Calculated properties

formula	space group	functional	magnetic moment per atom [μB/atom]
TaCo4Cu	F-43m	DFT (LDA)	0.44